When a (1 1 0) slab of thallium copper tin selenide Tl2Cu2SnSe4 in Fmm2 (4.0 Å thick) is calculated with HSE, the calculated band gap Eg is 1.72 eV.
We ran BEEF-vdW on Bi substituting for Te in KNaCu2Te2 in P-3m1 (1 in 8) and found that its calculated gap between the highest occupied and lowest unoccupied levels is 0.000 eV.
When the Y-Ir-Ni-Al compound Y3IrNi2Al3 in P-62m is calculated with r2SCAN+rVV10, the density of electronic states g(E) within roughly 0.2 eV on either side of the Fermi level is 0.755 states/eV per atom.
When a (1 0 0) slab of Au-Cu-Zn compound AuCu2Zn in I4/mmm (3.8 Å thick) is calculated with GGA-PBEsol (remark: doubtful: the k-mesh, or the interpolation on it, may be too coarse), the density of electronic states g(E) within roughly 0.2 eV on either side of the Fermi level is 0.438 states/eV per atom.
We ran GGA-PBEsol on a (1 0 0) slab of calcium lanthanum arsenide CaLa2As2 in P4/mbm (12.0 Å thick) and found that its vacuum work function is 3.19 eV.
When a Hg_Zn center in copper zinc iodide Cu2ZnI4 in P-42m (site fraction 1/4) is calculated with HSE, the lattice constant a is 6.152 angstrom, the c lattice constant is 6.046 angstrom, the mean distance between the dopant and its 4 nearest neighbours is 2.827 angstrom and the relative change in volume per atom is 1.640 %.
When a (1 1 0) slab of Y-Sc-Ir compound YSc2Ir3 in P4/mmm (9.1 Å thick) is calculated with MGGAC, the vacuum work function is 4.04 eV.
When the scandium indium telluride Sc10In3Te3 in P-62m is calculated with GGA-PBEsol, the density of electronic states g(E) within roughly 0.4 eV on either side of the Fermi level is 0.849 states/eV per atom.
When a neutral W-on-Mo antisite (site 2 of 8) in WMo9Ge4Si2 in P1 (32-atom cell) is calculated with HSE, the density of electronic states g(E) within roughly 0.4 eV on either side of the Fermi level is 0.474 states/eV per atom.
When a (1 1 0) slab of bismuth indium selenide Bi3InSe6 in Cmc21 (8.9 Å thick) is calculated with SCAN+rVV10, the electron affinity χ is 4.43 eV.
When a neutral Ge vacancy (5-fold site) in Sr2Pt4AlGe3 in P-4m2 (30-atom cell) is calculated with r²SCAN, the density of electronic states g(E) within roughly 0.4 eV on either side of the Fermi level is 0.469 states/eV per atom.
We ran HSEsol on the (100) surface of PtAu in Cmmm (9.7 Å film) and found that its vacuum work function is 5.12 eV.